Ba2 Ge3 Mg1 Zn4 in P-4m2 was studied in r²SCAN, where its Ge 4p orbital occupancy per atom equals 4.1 and its occupied Ge 4p band centre relative to E_F equals -2.49 eV.
B4 Ru10 Sc3 V3 in Amm2 was studied in r²SCAN, where its Sc 3d orbital occupancy per atom equals 1.8, its occupied Sc 3d band centre relative to E_F equals -2.15 eV, its V 3d orbital occupancy per atom equals 3.7, its occupied V 3d band centre relative to E_F equals -2.24 eV, its Ru 4d orbital occupancy per atom equals 7.3 and its occupied Ru 4d band centre relative to E_F equals -2.70 eV.
Au2 Sn3 Y2 in Cmcm was studied in r²SCAN, where its Y 4d orbital occupancy per atom equals 2.2, its occupied Y 4d band centre relative to E_F equals -2.46 eV, its Au 5d orbital occupancy per atom equals 9.6, its occupied Au 5d band centre relative to E_F equals -5.02 eV, its Sn 5s orbital occupancy per atom equals 1.5 and its occupied Sn 5s band centre relative to E_F equals -7.38 eV.
Within r²SCAN, Ba2 Ni1 Rh3 Sn4 in P-4m2 is found to have a Sn 5s orbital occupancy per atom of 1.5, an occupied Sn 5s band centre relative to E_F of -7.56 eV, a Sn 5p orbital occupancy per atom of 2.9 and an occupied Sn 5p band centre relative to E_F of -2.77 eV.